Simulation summary

## monoclinic HfO$_{2}$ (P2$_{1}$/c), Nb-Mg pair (Nb$_{Hf}$–Mg$_{Hf}$), charge -2, spin 1/2, about C1 symmetry, nucleus: Nb with 7 O at 1.92 to 2.31 Å, part of the defect and with the most spin
PBEsol on HSE06 geometries results
net spin on the atom (in its Voronoi cell): 0.684 electrons

## 4H-SiC (P63mc), Be on Si's site next to interstitial O, 4H polytype, charge -1, spin 1/2, on the quasi-cubic site of Si, about Cs symmetry, nucleus: C with 4 Si at 1.85 to 1.90 Å, 2.82 Å from the atom with the most spin, mean of 2 alike
r²SCAN on HSE06 geometries results
net spin on the atom (in its Voronoi cell): 0.021 electrons